{"formula": "Cd3Y", "sg": "Cmcm, No. 63", "xc": "DFT-r2SCAN", "occupation n_4d per Y atom": 2.8, "barycentre of the filled part of the Y 4d band referenced to the Fermi energy [eV]": -1.61, "occupation n_4d per Cd atom": 10, "barycentre of the filled part of the Cd 4d band referenced to the Fermi energy [eV]": -9.10}